At the DFT-r2SCAN level, Ca<sub>4</sub>MgAl<sub>10</sub>C<sub>10</sub> in R3m, No. 160 shows an enthalpy of formation of -0.29 eV/atom. At the DFT-r2SCAN level, K8TaMo7O24 in P4/mmm shows an enthalpy of formation of -2.31 eV/atom. According to r2SCAN+rVV10, AsTe<sub>2</sub> in C2, No. 5 has an enthalpy of formation of 0.04 eV/atom. At the DFT-r2SCAN level, Mg<sub>4</sub>NiGe in P4/nbm, No. 125 shows an enthalpy of formation of -0.20 eV/atom. At the DFT-r2SCAN level, Bi<sub>2</sub>Ru<sub>2</sub>O<sub>7</sub> (bismuth ruthenium oxide) in Fd-3m, No. 227 shows an enthalpy of formation of -1.23 eV/atom. According to r2SCAN+U, LuCu6Ta7O22 in C2 has an enthalpy of formation of -2.54 eV/atom. According to DFT-r2SCAN, TaCoCuAl in F-43m, No. 216 has an enthalpy of formation of -0.25 eV/atom. According to DFT-r2SCAN, SrLaTiTaO<sub>4</sub>N<sub>2</sub> in P1, No. 1 has an enthalpy of formation of -2.82 eV/atom. According to r2SCAN+rVV10, Pb<sub>3</sub>MgS<sub>4</sub> in I4/mmm, No. 139 has an enthalpy of formation of -0.85 eV/atom. According to DFT-r2SCAN, LuHfN2 in I41/amd has an enthalpy of formation of -2.00 eV/atom. At the DFT-r2SCAN level, Zr2InC in R-3m shows an enthalpy of formation of -0.81 eV/atom. According to r2SCAN+rVV10, Sb<sub>6</sub>Te<sub>2</sub>Se in R-3m, No. 166 has an enthalpy of formation of -0.09 eV/atom.